Calculated properties

WAsSe4 (I41/a) by PET-OMAD-S (machine-learned potential) => V/N 21 Å³/atom
Al2CoIr (Fm-3m, no. 225) by PBEsol => E_f -0.8 eV/atom
AlGaO3 (Imma, no. 74), at 9 gigapascals by LDA => V/N 9 Å³/atom
In3GaN3As (P3m1), +2% biaxial strain in the (11-20) plane by r2SCAN => total energy per atom referenced to zero strain 7.278 meV atom⁻¹, mean biaxial stress (tension positive) 3.152 GPa